Calculated properties

With HSE06, we obtain for the point defect v_Se^{×} (next to 2 Sr and 3 Y) in AgYSrSe3 [C2/m] (36 atoms per supercell) a computed widest gap near the Fermi level of 1.371 eV and a computed gap between filled and empty levels of 1.371 eV. Calculations on ZnCa2O3 [Cmc2_1] with GW (G0W0 from r2SCAN) yield a computed widest gap near the Fermi level of 4.165 eV and a computed gap between filled and empty levels of 4.165 eV.